Relaxed structures from a DFT study of CHOH adsorbed on Mo(110) precovered with 1.7 C6H6 per nm²

They can include metastable forms and reference structures, such as a clean host or a free molecule. Learned potentials proposed many of the starting structures, and made any amorphous part.

A slab (C19H20Mo100O), relaxed in rev-vdW-DF2 with the first 50 atoms held:
140
Lattice="13.6343 0 0 -4.5448 12.8545 0 0 0 22.5" pbc="T T F"
Mo 0 0 6
Mo 2.727 0 6
Mo 5.454 0 6
Mo 8.181 0 6
Mo 10.907 0 6
Mo -0.909 2.571 6
Mo 1.818 2.571 6
Mo 4.545 2.571 6
Mo 7.272 2.571 6
Mo 9.998 2.571 6
Mo -1.818 5.142 6
Mo 0.909 5.142 6
Mo 3.636 5.142 6
Mo 6.363 5.142 6
Mo 9.089 5.142 6
Mo -2.727 7.713 6
Mo 0 7.713 6
Mo 2.727 7.713 6
Mo 5.454 7.713 6
Mo 8.181 7.713 6
Mo -3.636 10.284 6
Mo -0.909 10.284 6
Mo 1.818 10.284 6
Mo 4.545 10.284 6
Mo 7.272 10.284 6
Mo 0.909 1.286 8.226
Mo 3.636 1.286 8.226
Mo 6.363 1.286 8.226
Mo 9.089 1.286 8.226
Mo 11.816 1.286 8.226
Mo 0 3.856 8.226
Mo 2.727 3.856 8.226
Mo 5.454 3.856 8.226
Mo 8.181 3.856 8.226
Mo 10.907 3.856 8.226
Mo -0.909 6.427 8.226
Mo 1.818 6.427 8.226
Mo 4.545 6.427 8.226
Mo 7.272 6.427 8.226
Mo 9.999 6.427 8.226
Mo -1.818 8.998 8.226
Mo 0.909 8.998 8.226
Mo 3.636 8.998 8.226
Mo 6.363 8.998 8.226
Mo 9.089 8.998 8.226
Mo -2.727 11.569 8.226
Mo 0 11.569 8.226
Mo 2.727 11.569 8.226
Mo 5.454 11.569 8.226
Mo 8.181 11.569 8.226
Mo 2.712 0.014 10.442
Mo 8.191 -0.001 10.426
Mo 13.626 -0.001 10.45
Mo 1.822 2.56 10.439
Mo 4.536 2.59 10.441
Mo 10.008 2.57 10.44
Mo -1.815 5.144 10.447
Mo 3.653 5.145 10.442
Mo 6.378 5.12 10.447
Mo -0.001 7.695 10.437
Mo -3.607 10.302 10.428
Mo 1.826 10.281 10.433
Mo 5.453 0.009 10.473
Mo -0.906 2.57 10.484
Mo 7.285 2.552 10.466
Mo 0.925 5.131 10.473
Mo 9.098 5.13 10.468
Mo 2.706 7.712 10.459
Mo 5.44 7.713 10.464
Mo 8.169 7.715 10.455
Mo 10.898 7.726 10.473
Mo -0.892 10.278 10.457
Mo 4.548 10.296 10.466
Mo 7.302 10.268 10.466
Mo 6.352 12.85 10.474
Mo 6.348 1.266 12.541
Mo 11.825 1.26 12.649
Mo 5.464 3.841 12.592
Mo 0.009 3.903 12.582
Mo 8.165 3.879 12.648
Mo -0.884 6.429 12.581
Mo 1.842 6.435 12.582
Mo 4.538 6.404 12.558
Mo 7.28 6.423 12.616
Mo 10.052 6.443 12.557
Mo -1.826 8.982 12.583
Mo 6.366 8.97 12.643
Mo -2.723 11.524 12.58
Mo 5.488 11.539 12.559
Mo 8.194 11.549 12.584
Mo -0.045 11.557 12.571
Mo 0.955 1.278 12.698
Mo 3.678 1.266 12.728
Mo 9.078 1.271 12.696
Mo 2.733 3.845 12.683
Mo 10.922 3.861 12.734
Mo 0.911 9 12.696
Mo 3.653 8.973 12.725
Mo 9.114 8.999 12.706
Mo 2.739 11.537 12.659
C 7.782 8.108 14.126
C 1.248 3.114 14.639
C 1.077 10.686 14.606
H 7.894 7.114 14.653
C 10.557 1.251 14.765
C 11.387 2.452 14.782
C 8.521 2.661 14.78
C 3.715 2.932 14.778
C 9.347 3.859 14.793
C 2.358 11.358 14.841
C 2.303 0.88 14.899
C 9.127 1.36 14.912
C 3.621 1.476 14.909
C 1.111 1.673 14.879
H 0.375 3.742 14.913
C 2.537 3.756 14.871
C 10.777 3.75 14.944
C 2.153 8.476 14.855
O 6.812 8.877 14.935
C 3.465 9.097 14.919
C 0.952 9.261 14.885
C 3.541 10.547 14.859
H 0.174 11.286 14.859
H 7.211 9.77 15.039
H 11.011 0.321 15.121
H 7.486 2.757 15.12
H 4.668 3.387 15.091
H 12.392 2.354 15.184
H 8.891 4.785 15.153
H 2.087 7.429 15.181
H 4.477 11 15.209
H -2.327 12.7 15.248
H 2.59 4.739 15.34
H 0.045 8.858 15.337
H 2.355 12.331 15.337
H 8.585 0.566 15.425
H 4.433 0.941 15.409
H 0.235 1.273 15.393
H 4.295 8.55 15.373
H 11.322 4.54 15.462

A slab (C19H20Mo100O), relaxed in rev-vdW-DF2 with the first 50 atoms held:
140
Lattice="13.6343 0 0 -4.5448 12.8545 0 0 0 22.5" pbc="T T F"
Mo 0 0 6
Mo 2.727 0 6
Mo 5.454 0 6
Mo 8.181 0 6
Mo 10.907 0 6
Mo -0.909 2.571 6
Mo 1.818 2.571 6
Mo 4.545 2.571 6
Mo 7.272 2.571 6
Mo 9.998 2.571 6
Mo -1.818 5.142 6
Mo 0.909 5.142 6
Mo 3.636 5.142 6
Mo 6.363 5.142 6
Mo 9.089 5.142 6
Mo -2.727 7.713 6
Mo 0 7.713 6
Mo 2.727 7.713 6
Mo 5.454 7.713 6
Mo 8.181 7.713 6
Mo -3.636 10.284 6
Mo -0.909 10.284 6
Mo 1.818 10.284 6
Mo 4.545 10.284 6
Mo 7.272 10.284 6
Mo 0.909 1.286 8.226
Mo 3.636 1.286 8.226
Mo 6.363 1.286 8.226
Mo 9.089 1.286 8.226
Mo 11.816 1.286 8.226
Mo 0 3.856 8.226
Mo 2.727 3.856 8.226
Mo 5.454 3.856 8.226
Mo 8.181 3.856 8.226
Mo 10.907 3.856 8.226
Mo -0.909 6.427 8.226
Mo 1.818 6.427 8.226
Mo 4.545 6.427 8.226
Mo 7.272 6.427 8.226
Mo 9.999 6.427 8.226
Mo -1.818 8.998 8.226
Mo 0.909 8.998 8.226
Mo 3.636 8.998 8.226
Mo 6.363 8.998 8.226
Mo 9.089 8.998 8.226
Mo -2.727 11.569 8.226
Mo 0 11.569 8.226
Mo 2.727 11.569 8.226
Mo 5.454 11.569 8.226
Mo 8.181 11.569 8.226
Mo 2.728 0.011 10.441
Mo 8.191 0.004 10.432
Mo 4.536 2.564 10.445
Mo 12.699 2.554 10.417
Mo 6.367 5.136 10.433
Mo 0.006 7.709 10.441
Mo 2.709 7.729 10.442
Mo 8.179 7.713 10.424
Mo -3.632 10.29 10.44
Mo 1.814 10.276 10.445
Mo 0.019 -0.001 10.46
Mo 1.794 2.581 10.49
Mo 7.253 2.572 10.457
Mo 9.975 2.578 10.459
Mo -1.803 5.127 10.459
Mo 0.924 5.142 10.472
Mo 3.646 5.14 10.459
Mo 9.084 5.161 10.457
Mo 5.446 7.726 10.479
Mo 10.903 7.711 10.472
Mo -0.906 10.283 10.483
Mo 4.533 10.3 10.456
Mo 7.282 10.264 10.458
Mo 6.378 12.825 10.466
Mo 0.921 12.85 10.47
Mo 0.884 1.293 12.582
Mo 3.643 1.266 12.57
Mo 6.393 1.298 12.578
Mo 9.104 1.279 12.562
Mo 11.815 1.33 12.579
Mo 2.758 3.848 12.635
Mo 10.937 3.842 12.595
Mo 1.802 6.403 12.603
Mo 10.018 6.397 12.584
Mo -0.968 6.451 12.592
Mo 4.54 6.452 12.569
Mo -1.788 8.954 12.596
Mo 6.367 9.022 12.571
Mo -0.031 11.625 12.592
Mo 5.442 11.574 12.59
Mo 8.217 3.839 12.746
Mo -0.038 3.854 12.7
Mo 5.476 3.864 12.685
Mo 7.291 6.407 12.662
Mo 0.942 8.997 12.705
Mo 3.663 8.975 12.739
Mo 9.08 9.005 12.661
Mo -2.741 11.553 12.706
Mo 2.721 11.574 12.675
Mo 8.151 11.597 12.739
C 1.309 4.721 14.108
C 5.697 5.643 14.605
C -3.002 9.749 14.617
C 1.214 10.888 14.62
H 1.143 5.683 14.666
C 8.154 5.43 14.843
C 6.994 6.279 14.848
C 8.173 9.955 14.815
C 3.677 10.69 14.796
C 6.705 3.401 14.881
O 2.276 3.945 14.921
C 8.035 3.983 14.932
C 5.531 4.217 14.874
H 4.81 6.266 14.858
C 2.241 8.657 14.944
H -2.129 9.11 14.878
C 9.335 9.113 14.851
C 3.567 9.237 14.928
C 1.056 9.456 14.893
C -2.842 11.177 14.891
C 8.285 11.406 14.922
H 0.337 11.523 14.874
C 2.506 11.521 14.864
C -4.021 11.99 14.897
H 1.877 3.054 15.029
H 7.215 9.523 15.137
H 4.632 11.139 15.109
H 0.613 0.171 15.242
H 6.607 2.363 15.22
H 9.11 5.854 15.178
H 4.6 3.854 15.31
H 7.038 7.252 15.342
H 2.157 7.635 15.321
H 9.289 8.135 15.334
H 2.563 12.513 15.316
H 8.841 3.421 15.408
H 4.371 8.699 15.438
H 0.156 9.096 15.395
H -1.939 11.543 15.383
H 7.481 11.964 15.406

A slab (C19H20Mo100O), relaxed in rev-vdW-DF2 with the first 50 atoms held:
140
Lattice="13.6343 0 0 -4.5448 12.8545 0 0 0 22.5" pbc="T T F"
Mo 0 0 6
Mo 2.727 0 6
Mo 5.454 0 6
Mo 8.181 0 6
Mo 10.907 0 6
Mo -0.909 2.571 6
Mo 1.818 2.571 6
Mo 4.545 2.571 6
Mo 7.272 2.571 6
Mo 9.998 2.571 6
Mo -1.818 5.142 6
Mo 0.909 5.142 6
Mo 3.636 5.142 6
Mo 6.363 5.142 6
Mo 9.089 5.142 6
Mo -2.727 7.713 6
Mo 0 7.713 6
Mo 2.727 7.713 6
Mo 5.454 7.713 6
Mo 8.181 7.713 6
Mo -3.636 10.284 6
Mo -0.909 10.284 6
Mo 1.818 10.284 6
Mo 4.545 10.284 6
Mo 7.272 10.284 6
Mo 0.909 1.286 8.226
Mo 3.636 1.286 8.226
Mo 6.363 1.286 8.226
Mo 9.089 1.286 8.226
Mo 11.816 1.286 8.226
Mo 0 3.856 8.226
Mo 2.727 3.856 8.226
Mo 5.454 3.856 8.226
Mo 8.181 3.856 8.226
Mo 10.907 3.856 8.226
Mo -0.909 6.427 8.226
Mo 1.818 6.427 8.226
Mo 4.545 6.427 8.226
Mo 7.272 6.427 8.226
Mo 9.999 6.427 8.226
Mo -1.818 8.998 8.226
Mo 0.909 8.998 8.226
Mo 3.636 8.998 8.226
Mo 6.363 8.998 8.226
Mo 9.089 8.998 8.226
Mo -2.727 11.569 8.226
Mo 0 11.569 8.226
Mo 2.727 11.569 8.226
Mo 5.454 11.569 8.226
Mo 8.181 11.569 8.226
Mo 5.456 0.017 10.445
Mo 1.807 2.562 10.441
Mo 10.006 2.567 10.445
Mo 3.627 5.139 10.444
Mo -1.81 5.152 10.446
Mo 5.457 7.709 10.441
Mo -3.607 10.292 10.412
Mo -0.916 10.29 10.434
Mo 3.635 12.843 10.444
Mo 0.001 0 10.476
Mo 2.747 0.004 10.46
Mo 10.892 0.002 10.454
Mo 4.53 2.578 10.474
Mo 7.286 2.561 10.459
Mo 12.715 2.591 10.467
Mo 0.918 5.121 10.465
Mo 6.346 5.138 10.451
Mo 9.097 5.132 10.463
Mo 0.008 7.705 10.473
Mo 2.749 7.709 10.45
Mo 8.173 7.718 10.47
Mo 10.89 7.724 10.45
Mo 1.81 10.294 10.456
Mo 4.547 10.281 10.466
Mo 7.289 10.276 10.466
Mo 0.919 1.285 12.561
Mo 3.611 1.29 12.592
Mo 6.36 1.284 12.572
Mo 5.511 3.829 12.607
Mo 0.006 3.853 12.584
Mo 8.135 3.903 12.607
Mo -0.925 6.43 12.568
Mo 7.302 6.428 12.604
Mo 10.066 6.413 12.57
Mo 0.953 9.005 12.58
Mo 3.608 9.021 12.587
Mo 6.313 8.994 12.633
Mo 2.736 11.586 12.575
Mo 5.465 11.575 12.591
Mo 8.171 11.556 12.568
Mo 9.11 1.282 12.679
Mo 10.899 3.837 12.698
Mo 2.738 3.867 12.693
Mo 1.775 6.444 12.748
Mo 4.51 6.421 12.664
Mo -1.839 9.032 12.681
Mo 9.087 8.998 12.678
Mo -0.008 11.571 12.679
Mo 11.839 1.275 12.762
Mo -2.75 11.566 12.757
C 7.76 8.124 14.103
C 9.303 3.092 14.614
C 4.362 4.705 14.613
H 7.882 7.122 14.624
C -0.137 9.856 14.608
C 10.284 0.831 14.88
C 9.117 1.662 14.864
C 11.745 2.853 14.905
H 8.419 3.728 14.858
C 10.597 3.707 14.894
C 3.078 4.062 14.88
H 5.258 4.09 14.862
C 1.909 4.889 14.891
C 4.509 6.137 14.86
C 2.002 6.338 14.94
C 3.325 6.939 14.861
O 6.749 8.851 14.903
C -1.421 9.198 14.864
H 0.767 9.251 14.85
C -2.593 10.021 14.905
C 0.004 11.283 14.874
C -2.503 11.471 14.947
C -1.185 12.083 14.861
C 11.616 1.408 14.954
H 7.085 9.772 14.994
H 3.442 0.273 15.188
H -0.938 3.272 15.248
H 0.972 4.448 15.246
H 3.417 7.985 15.181
H 5.629 12.648 15.217
H 8.191 1.306 15.321
H 3.049 3.076 15.348
H 10.649 4.699 15.345
H 5.431 6.536 15.286
H -1.441 8.213 15.334
H 10.11 9.571 15.262
H 0.924 11.676 15.31
H 12.412 0.829 15.426
H 1.204 6.891 15.441
H -3.306 12.027 15.436

A slab (C19H20Mo100O), relaxed in rev-vdW-DF2 with the first 50 atoms held:
140
Lattice="13.6343 0 0 -4.5448 12.8545 0 0 0 22.5" pbc="T T F"
Mo 0 0 6
Mo 2.727 0 6
Mo 5.454 0 6
Mo 8.181 0 6
Mo 10.907 0 6
Mo -0.909 2.571 6
Mo 1.818 2.571 6
Mo 4.545 2.571 6
Mo 7.272 2.571 6
Mo 9.998 2.571 6
Mo -1.818 5.142 6
Mo 0.909 5.142 6
Mo 3.636 5.142 6
Mo 6.363 5.142 6
Mo 9.089 5.142 6
Mo -2.727 7.713 6
Mo 0 7.713 6
Mo 2.727 7.713 6
Mo 5.454 7.713 6
Mo 8.181 7.713 6
Mo -3.636 10.284 6
Mo -0.909 10.284 6
Mo 1.818 10.284 6
Mo 4.545 10.284 6
Mo 7.272 10.284 6
Mo 0.909 1.286 8.226
Mo 3.636 1.286 8.226
Mo 6.363 1.286 8.226
Mo 9.089 1.286 8.226
Mo 11.816 1.286 8.226
Mo 0 3.856 8.226
Mo 2.727 3.856 8.226
Mo 5.454 3.856 8.226
Mo 8.181 3.856 8.226
Mo 10.907 3.856 8.226
Mo -0.909 6.427 8.226
Mo 1.818 6.427 8.226
Mo 4.545 6.427 8.226
Mo 7.272 6.427 8.226
Mo 9.999 6.427 8.226
Mo -1.818 8.998 8.226
Mo 0.909 8.998 8.226
Mo 3.636 8.998 8.226
Mo 6.363 8.998 8.226
Mo 9.089 8.998 8.226
Mo -2.727 11.569 8.226
Mo 0 11.569 8.226
Mo 2.727 11.569 8.226
Mo 5.454 11.569 8.226
Mo 8.181 11.569 8.226
Mo -0.895 2.581 10.418
Mo 1.81 2.57 10.437
Mo 7.278 2.564 10.447
Mo 3.638 5.144 10.427
Mo 5.457 7.71 10.433
Mo 10.909 7.701 10.43
Mo -0.906 10.285 10.442
Mo 7.27 10.288 10.442
Mo 0.914 12.851 10.435
Mo 2.724 0.002 10.475
Mo 13.614 0.01 10.456
Mo 4.542 2.577 10.471
Mo 10.011 2.57 10.459
Mo -1.792 5.132 10.465
Mo 0.936 5.148 10.46
Mo 6.344 5.14 10.46
Mo 9.077 5.158 10.458
Mo -0.018 7.72 10.454
Mo 2.713 7.715 10.484
Mo 8.174 7.731 10.456
Mo -3.633 10.278 10.472
Mo 1.8 10.3 10.453
Mo 4.546 10.273 10.455
Mo 3.632 12.841 10.461
Mo 6.369 12.853 10.48
Mo 3.707 1.28 12.588
Mo 6.361 1.288 12.596
Mo 9.026 1.34 12.604
Mo 5.501 3.846 12.581
Mo 8.195 3.842 12.601
Mo 10.883 3.845 12.584
Mo -0.921 6.432 12.579
Mo 1.793 6.415 12.575
Mo 10.005 6.421 12.569
Mo 3.615 9.027 12.578
Mo 9.099 8.959 12.571
Mo 8.2 11.535 12.63
Mo -2.741 11.585 12.565
Mo 2.747 11.573 12.59
Mo 5.44 11.585 12.61
Mo 0.912 1.316 12.678
Mo 11.778 1.298 12.674
Mo -0.039 3.866 12.737
Mo 2.716 3.856 12.656
Mo 4.567 6.418 12.66
Mo 7.303 6.401 12.746
Mo -1.814 8.996 12.684
Mo 6.367 8.966 12.681
Mo -0.002 11.555 12.709
Mo 0.935 8.976 12.752
C 6.854 12.596 14.096
C 2.55 2.154 14.603
C 4.746 8.166 14.595
C -1.631 10.735 14.637
H 5.901 12.44 14.679
C 2.708 3.586 14.849
C 1.523 4.394 14.817
C 5.76 5.921 14.846
C 4.578 6.734 14.848
C 1.26 1.514 14.87
H 3.448 1.548 14.859
C 0.098 2.348 14.906
C 0.199 3.794 14.926
C 7.087 6.51 14.935
C 7.199 7.956 14.878
C -0.631 8.478 14.854
H 3.865 8.797 14.852
C 6.038 8.8 14.868
C 0.706 9.057 14.937
C -1.8 9.305 14.879
C 0.822 10.505 14.905
H -2.515 11.354 14.893
C -0.331 11.352 14.899
O 7.965 11.979 14.883
H 1.604 5.442 15.138
H 5.676 4.878 15.177
H -0.739 7.435 15.181
H 8.147 8.385 15.225
H 1.77 10.935 15.245
H 1.215 0.535 15.349
H 12.794 1.909 15.255
H 3.617 3.96 15.322
H 3.67 6.371 15.334
H -2.721 8.928 15.328
H 7.626 11.164 15.313
H -0.601 4.363 15.403
H 7.883 5.937 15.413
H 1.487 8.484 15.444
H 6.047 9.765 15.38
H -0.275 12.329 15.383
